| Crystal | Symmetry | System | Functional | Remark | Result | experiment |
|---|---|---|---|---|---|---|
| tetragonal AgAl6 | I4/mmm | neutral Al-site vacancy (site 1 of 3), in the silver-rich limit, using a cell of 35 atoms | DFT-LDA | - | formation energy 0.64 eV | - |
| beta-gallium(II) selenide | - | Co on the Se site, substitution level 1/16 | HSE06+D3(BJ) | doubtful: it includes the strain energy of another functional's geometry | substitution energy 3.45 eV | - |
| Al5GaAsP5 | R3 | - | DFT (PBEsol) | - | hole mass (harmonic mean over directions) 0.396 m_e; median energy of the optical transitions 4.530 eV; energy of mixing from Ga6AsP5 and Al6AsP5 in the R3 structure 3.741 meV/atom | - |
| orthorhombic strontium stannate (SrSnO3) | Imma | - | DFT (r2SCAN) | - | onset of strong absorption (10 per μm) 4.020 eV; reflectance at 589 nm 11.45 %; refractive index at 589 nm 2.023; extinction coefficient at 589 nm 0.000; refractive index at 193 nm 2.280; extinction coefficient at 193 nm 0.338 | - |
| monoclinic La3AgO6 | P2/m | - | DFT (PBEsol) | - | volume 15.1 Å³/atom | - |
| Zr6Al2InN3 | Cmcm | - | PET-OMat-S (machine-learned potential) | - | formation energy -1.12 eV/atom | - |
| hexagonal La4Zn3Si5 | P-6m2 | Cu on the Zn site (site 1 of 2), substitution level 1/9 | DFT (r2SCAN) | - | density of states within about 0.4 eV of the Fermi level 0.444 states/eV per atom | - |
| tetragonal chromium monophosphide (CrP) | I41md | - | DFT (PBEsol) | - | lattice constant a 3.009 Å; lattice constant c 10.51 Å; density 5.790 g/cm³; mean distance to the nearest neighbour 2.302 Å; shortest distance between two atoms 2.302 Å | CrP (Pnma): density = 5.49 g/cm³ (X-ray) |
| orthorhombic ordered ZrS0.5Se1.5 | Pmn21 | two-dimensional structure, 4 ML | DFT-LDA | doubtful | ionization potential 5.66 eV | - |
| stannite Cu2CdSiTe4 | I-42m | Bi substituting for Te, 1 in 16 | hybrid DFT (HSE06) | doubtful: it includes the strain energy of another functional's geometry | substitution energy 1.65 eV | - |
| cubic Fe5Al3 | Im-3m | neutral Fe-site vacancy (next to 8 Fe), 32-atom supercell | DFT (PBEsol) | - | density of states within about 0.4 eV of the Fermi level 0.892 states/eV per atom; spin polarisation near the Fermi level -30.39 %; net spin moment of the cell 22.65 μB; largest spin moment on one atom 2.292 μB | - |
| Cd5Se2Te3 | Cm | Sb substituting for Se, 1 in 6 | DFT (r2SCAN) | - | substitution energy 2.19 eV | - |
| tetragonal Ti2V2Mn | I4/mmm | - | optPBE-vdW | doubtful: it includes the strain energy of another functional's geometry | formation energy -0.10 eV/atom | - |
| monoclinic YScN2 | C2/m | neutral Y antisite on the Sc site (site 2 of 2), 32-atom supercell | DFT (r2SCAN) | - | mean outward shift of the defect site's first shell of neighbours 0.067 Å; largest shift of a host atom 0.079 Å | - |
| tetragonal TiV5Sb2 | P-4m2 | Bi on the Sb site, substitution level 1/8 | r²SCAN+D3(BJ)+SOC | - | density of states within about 0.4 eV of the Fermi level 0.992 states/eV per atom | - |
| CuSiO3 | Pmma | Mo substituting for Cu, 1 in 6 | rVV10 | not the ground state | substitution energy 0.29 eV | - |